Li4OF2 (R-3m); r²SCAN; net magnetic moment μ 0.00 μB/atom